{"compound": "ScWB2", "space_group": "Cmcm", "system": "dilute Ag solute", "method": "r²SCAN", "heat of solution of Ag [eV]": 1.65, "heat of solution of Ag at saturation [eV]": 1.86, "change of volume by one atom of Ag [Å³]": 2.3}